[PBE] Li2MnO8V3 (space group R3m), at 2 GPa, started as R3m: volume = 10.1 Å³ per atom